| Crystal | Space group | Case | Theory | Result |
|---|---|---|---|---|
| Zr₂FePtSb₂ | I4̄2d, no. 122 | 600 K | r2SCAN | wavenumber below which modes carry 50% of the heat in a polycrystal with 100 nm grains 71 cm-1; wavenumber below which modes carry 90% of the heat in a polycrystal with 100 nm grains 178 cm-1 |
| NiAs-type CoSb | P63/mmc | - | r2SCAN | root-mean-square displacement of cobalt along the c axis at 298 K 0.067 Å; rms thermal displacement of Co atoms normal to the c axis at 298 K 0.078 Å; root-mean-square displacement of antimony along the c axis at 298 K 0.076 Å; rms thermal displacement of Sb atoms normal to the c axis at 298 K 0.068 Å |